| Crystal | Space group | Functional | Result |
|---|---|---|---|
| TaNb6Ru | I4/mmm | r2SCAN | NN Nb–Nb separation 2.81 Å; Nb–Ru nearest-neighbor distance 2.81 Å; Ta–Nb nearest-neighbor distance 2.81 Å |
| BiNb6Te8 (bismuth niobium telluride) | P-3 | r2SCAN | Nb–Te nearest-neighbor distance 2.78 Å; Bi–Te nearest-neighbor distance 3.45 Å |